Computed values

formula	space group	system	theory	remark	result
rock-salt MgS	Fm-3m	(210) surface, ending in MgS over MgS, from the bulk band edges	HSE06	-	E<sub>vac</sub> − E<sub>CBM</sub> 2.27 eV
wurtzite aluminium nitride	-	migration of the O interstitial, doubly negative	HSE06	this method missed its lab check	E<sub>m</sub> in the (0 0 1) plane 1.18 eV
cubic Sc<sub>4</sub>C<sub>3</sub>	I-43d	Al incorporated on the Sc sublattice, at the defect's most favorable μ limit	r2SCAN with HSE06 band edges	-	midgap formation energy 1.02 eV
orthorhombic Cu<sub>2</sub>CdSnTe<sub>2</sub>S<sub>2</sub>	Fmm2	Mg incorporated on the Cu sublattice, at the defect's most favorable μ limit	r2SCAN+rVV10 with HSE06 band edges	-	E<sub>form</sub> at the VBM (q = +1) 0.60 eV; E<sub>form</sub> at the VBM (q = 0) 1.15 eV; E<sub>form</sub> at the VBM (q = -1) 2.36 eV
rhombohedral BaZr<sub>4</sub>(PO<sub>4</sub>)<sub>6</sub>	R-3	Al incorporated on the Zr sublattice, 6c position, (x, y, z) = (0, 0, 0.15), growth chemical potentials minimizing the defect's E<sub>form</sub>	r2SCAN with HSE06 band edges	further charges may be stable	midgap formation energy 0.26 eV
(2 0 -1) monoclinic Sc<sub>3</sub>Zr<sub>2</sub>Co<sub>2</sub> surface	C2/m	outermost layer Zr, subsurface Sc	r2SCAN	-	vertical relaxation of surface zirconium (negative towards the centre of the slab) -0.34 Å
Ni7PtSi8	P-1	(010) surface, ending in Ni over Si, Ni and Si	r2SCAN	-	surface energy γ 1.84 J m⁻²
orthorhombic Ga<sub>5</sub>P<sub>3</sub>Se<sub>3</sub>	Pmm2	H interstitial	HSE06	-	(−/+) level relative to the valence band maximum 1.36 eV; (−/+) level's depth below the conduction band minimum 0.23 eV
tetragonal SrPdSi<sub>3</sub>	I4mm	neutral vacant Sr site, in the strontium-rich limit	r2SCAN	-	unrelaxed defect formation energy 3.78 eV; change in net magnetic moment 0.0 μB
(0001) hexagonal YZnSn surface	P6<sub>3</sub>/mmc	outermost layer a half-occupied layer of Y, subsurface Sn	r2SCAN	-	average surface stress (f<sub>xx</sub> + f<sub>yy</sub>)/2 (positive in tension) -0.6 N/m
(0 1 0) orthorhombic-I zirconium(IV) oxide surface	-	outermost layer O, subsurface Zr, O and O	r2SCAN	-	filled surface-state level above E<sub>v</sub> 0.31 eV; average surface stress (f<sub>xx</sub> + f<sub>yy</sub>)/2 (positive in tension) -1.0 N/m
(0001) hexagonal GdZnIn surface	P6<sub>3</sub>/mmc	outermost layer ZnIn, subsurface Gd and, on the other side, outermost layer Gd, subsurface ZnIn	r2SCAN	-	mean surface energy γ 1.07 J m⁻²; azimuthally averaged mean surface stress (tensile > 0) 0.4 N/m
orthorhombic Y<sub>3</sub>O<sub>4</sub>Br	Cmcm	C incorporated on the O sublattice, Wyckoff position 8f (0, 0.27, 0.09), at the chemical potential limit most favorable to the defect	r2SCAN with HSE06 band edges	further charges may be stable	E<sub>form</sub> at the VBM (q = +4) -4.98 eV; E<sub>form</sub> at the VBM (q = +3) -3.85 eV; E<sub>form</sub> at the VBM (q = +2) -1.98 eV; E<sub>form</sub> at the VBM (q = +1) 0.56 eV; E<sub>form</sub> at the VBM (q = 0) 3.80 eV; E<sub>form</sub> at the VBM (q = -1) 7.21 eV
Y5MgCu4	P4/mmm	(100) surface, ending in Cu (out of MgCu4) over 5 Y and, on the other side, ending in MgCu3 (out of MgCu4) over 5 Y	r2SCAN	-	mean surface energy γ 1.40 J m⁻²; azimuthally averaged mean surface stress (tensile > 0) 0.7 N/m
(1 1 0) monoclinic NdP<sub>5</sub> surface	P2<sub>1</sub>/m	outermost layer a half-occupied layer of P, subsurface NdP, from the bulk band edges	r2SCAN	4f levels left out	E<sub>vac</sub> − E<sub>CBM</sub> 4.44 eV
hexagonal magnesium boronitride	P6<sub>3</sub>/mmc	Si incorporated on the B sublattice	r2SCAN with HSE06 band edges	-	(0/+) level relative to the valence band maximum 0.53 eV; (0/+) level's depth below the conduction band minimum 2.01 eV; (−/0) level relative to the valence band maximum 1.51 eV; (−/0) level's depth below the conduction band minimum 1.02 eV
(11-20) hexagonal Y<sub>2</sub>Ni<sub>12</sub>As<sub>7</sub> surface	P-6	outermost layer Ni (out of Ni<sub>2</sub>As), subsurface Ni	r2SCAN	-	electron work function 4.56 eV
diamond-cubic germanium	-	pair made of a F interstitial and a F interstitial	HSE06	-	total magnetic moment in charge state 0 0 μB; total magnetic moment in charge state -2 0 μB
Ge2SiAs3	C2/m	As vacancy, site 4i at 0.34 0 0.95, in the growth that favours it most	r2SCAN+rVV10 with HSE06 band edges	-	E<sub>form</sub> at the VBM (q = +1) 2.40 eV; E<sub>form</sub> at the VBM (q = 0) 2.30 eV; E<sub>form</sub> at the VBM (q = -1) 2.66 eV; E<sub>form</sub> at the VBM (q = -2) 3.48 eV; E<sub>form</sub> at the VBM (q = -3) 4.64 eV
(0 0 1) tetragonal NiCu<sub>2</sub>Zn surface	P4/mmm	outermost layer NiZn, subsurface 2 Cu and, on the other side, outermost layer 2 Cu, subsurface NiZn	r2SCAN	-	mean surface energy γ 1.81 J m⁻²; azimuthally averaged mean surface stress (tensile > 0) 1.5 N/m
tetragonal MgHgSi<sub>2</sub>P<sub>4</sub>	I-4	vacant Mg site, at the defect's most favorable μ limit	r2SCAN with HSE06 band edges	further charges may be stable	E<sub>form</sub> at the VBM (q = +4) 1.10 eV; E<sub>form</sub> at the VBM (q = +3) 1.37 eV; E<sub>form</sub> at the VBM (q = +2) 1.83 eV; E<sub>form</sub> at the VBM (q = 0) 2.95 eV; E<sub>form</sub> at the VBM (q = -1) 3.16 eV; E<sub>form</sub> at the VBM (q = -2) 3.96 eV
m-hafnium(IV) oxide	-	Nb incorporated on the Hf sublattice	HSE06	-	zero-phonon transition energy for hole capture by the q = 0 defect 3.52 eV; reorganisation energy λ for hole capture by a centre of charge 0 0.92 eV; mean energy of the phonons coupled to hole capture by a centre of charge 0 79 meV; lower bound on the electron–phonon coupling strength (Huang–Rhys S) for hole capture at defect charge 0 11.6; ΔE<sub>b</sub> (classical, nonradiative hole capture, q = 0) 1.84 eV; vertical emission energy for radiative hole capture by the 0 state 2.60 eV
4H-carborundum	-	pair made of As incorporated on the Si sublattice and B incorporated on the C sublattice	HSE06	-	pair binding energy for p-type limit, E<sub>F</sub> = E<sub>v</sub> (> 0 is attractive) 0.66 eV; pair binding energy for E<sub>F</sub> = E<sub>v</sub> + E<sub>g</sub>/2 (> 0 is attractive) 1.27 eV; pair binding energy for n-type limit, E<sub>F</sub> = E<sub>c</sub> (> 0 is attractive) 1.27 eV; pair binding energy for neutral pair from neutral constituents (> 0 is attractive) 3.81 eV
monoclinic Cu₂CdGeSeS₃	Cm	In_{Cd}	HSE06	-	(0/+) level relative to the valence band maximum 1.40 eV; (0/+) level's depth below the conduction band minimum 0.01 eV